Calculated properties

| compound | space group | case | functional | remark | pair interaction energy E<sub>int</sub> (negative values indicate attraction) [eV] |
|---|---|---|---|---|---|
| In<sub>7</sub>HgP<sub>4</sub>As<sub>4</sub> | P1 | middle dopant–dopant configuration | GFN1-xTB (tight binding) | doubtful: the cell, or its vacuum, may be too small for this result | 0.284 |
| NaGa<sub>5</sub>S<sub>9</sub> | P1 | middle dopant–dopant configuration | PET-MAD-S 1.6 (machine-learned potential) | - | 0.295 |
| Co<sub>7</sub>ReFe<sub>8</sub> | Fd-3m | dopants far apart | MACE-MPA-0 (machine-learned potential) | - | 0.163 |
| AlCo<sub>7</sub>Si<sub>8</sub> | P1 | dopants close together | r2SCAN+rVV10 | doubtful: it includes the strain energy of another functional's geometry | 0.146 |